Calculated properties

We ran r²SCAN on YRh2Si2 (I4/mmm, no. 139) and found that its lowest principal value of ρe-ph at room temperature from r2SCAN with any correction for spin-orbit interaction is 12.05 uOhm cm. When Ti3Nb2Mo (P21/m, no. 11) is calculated with r²SCAN, the lowest principal value of ρe-ph at room temperature from r2SCAN with any correction for spin-orbit interaction is 52.66 uOhm cm.